Q: What does DFT (r2SCAN) give for the (001) surface of Hf5Pd3 (P4/mmm)?
A: The surface energy per unit area is 1.76 J/m2.

Task: estimate the r2SCAN+rVV10 result for a (112̄)-oriented surface of Li₂P₂Se₆ (C2/m) (remark: perhaps lowered by a distortion).
Answer: surface energy per unit area 0.25 J/m2

Task: estimate the DFT (r2SCAN) result for the (100) surface of Zn2PtO4 (P21/m) (remark: may be polar).
Answer: surface energy per unit area 1.43 J/m2

Q: What does DFT (r2SCAN) give for a (001)-oriented surface of TlCrGeSeS₃ (P2₁/m)?
A: The surface energy per unit area is 0.09 J/m2.